Calculated properties

Q: What does DFT (r2SCAN) give for NbTiN2 (P4/nmm)?
A: The average DOS within approximately ±0.2 eV of the Fermi level is 0.427 states/eV per atom.

Task: estimate the SCAN result for hexagonal TaC (P-6m2, No. 187) (at the lattice parameters of TaN).
Answer: average DOS within approximately ±0.2 eV of the Fermi level 0.678 states/eV per atom and average electron speed at the Fermi level 4.404 10⁵ m/s

Task: estimate the DFT (PBEsol) result for cubic CoSn (Pm-3m, No. 221) (at the lattice parameters of CoGa).
Answer: average DOS within approximately ±0.2 eV of the Fermi level 0.734 states/eV per atom, average electron speed at the Fermi level 4.026 10⁵ m/s, maximum local spin moment 0.000 Bohr magnetons, direction-averaged Drude plasma frequency 6.037 eV and mean ρ0 × λ over crystal directions 6.779 10⁻¹⁶ Ω m²

Q: What does DFT (PBEsol) give for rhombohedral W5Nb3 (R32, No. 155)?
A: The average DOS within approximately ±0.2 eV of the Fermi level is 0.781 states/eV per atom, the G_VRH is 76.85 GPa, the aggregate Young's modulus Y (VRH) is 209.9 GPa, the elastic stiffness c11 is 357.5 GPa, the elastic stiffness c12 is 195.5 GPa and the elastic stiffness c13 is 229.0 GPa.